Computed values

We ran r2SCAN on HSE06 geometries on a defect pair of interstitial H and a N vacancy defect in h-BN (at the measured lattice, charge -1, spin 1/2, about Cs symmetry, nucleus: N with 3 B at 1.45 to 1.58 Å, 1.58 Å from the atom with the most spin, mean of 2 alike) (remark: in a test radical the isotropic part was over 25% off the all-electron value) and found that its ¹⁴N Fermi contact hyperfine constant is -1.68 MHz and its ¹⁴N anisotropic hyperfine constant b (A∥ = a + 2b) is 0.29 MHz.
When a defect pair of a N vacancy defect and an Al substitutional on Si in β-Si₃N₄ (charge +1, spin 1/2, on the N site with 3 Si at a mean 1.73 Å, about Cs symmetry, nucleus: N with 2 Si at 1.72 Å and 1 Al at 1.77 Å, 3.21 Å from the atom with the most spin) is calculated with PBEsol on HSE06 geometries (remark: this charge is never the stable one), the ¹⁴N Fermi contact hyperfine constant is 4.62 MHz, the ¹⁴N anisotropic hyperfine constant b (A∥ = a + 2b) is 0.99 MHz, the e²Qq/h (¹⁴N) is -1.48 MHz and the net unpaired spin inside the atomic Voronoi polyhedron is 0.021 electrons.
When a N-on-Al antisite in wurtzite AlN (charge +3, spin 1/2, about Cs symmetry, nucleus: N with 3 N at 1.31 to 1.38 Å, part of the defect, 2.82 Å from the atom with the most spin) is calculated with PBEsol on HSE06 geometries, the ¹⁴N Fermi contact hyperfine constant is 1.51 MHz, the ¹⁴N anisotropic hyperfine constant b (A∥ = a + 2b) is 0.53 MHz, the e²Qq/h (¹⁴N) is 0.19 MHz and the net unpaired spin inside the atomic Voronoi polyhedron is 0.012 electrons.
We ran PBEsol on HSE06 geometries on a defect pair of a Ga vacancy defect and an O substitutional on N in wurtzite GaN (charge -1, spin 1/2, about C1 symmetry, nucleus: N with 4 Ga at 1.95 to 1.96 Å, 2.98 Å from the atom with the most spin) and found that its ¹⁴N Fermi contact hyperfine constant is 2.49 MHz, its ¹⁴N anisotropic hyperfine constant b (A∥ = a + 2b) is 2.28 MHz, its e²Qq/h (¹⁴N) is 0.09 MHz and its net unpaired spin inside the atomic Voronoi polyhedron is 0.042 electrons.
We ran DD-PBE0 on HSE06 geometries on a defect pair of an O vacancy defect and a C substitutional on N in orthorhombic Si₂N₂O (No. 36) (charge 0, spin 1/2, about C1 symmetry, nucleus: N with 3 Si at 1.72 to 1.73 Å, 2.8 Å from the atom with the most spin) and found that its ¹⁴N Fermi contact hyperfine constant is 7.97 MHz, its ¹⁴N anisotropic hyperfine constant b (A∥ = a + 2b) is 1.80 MHz, its e²Qq/h (¹⁴N) is -2.14 MHz and its net unpaired spin inside the atomic Voronoi polyhedron is 0.033 electrons.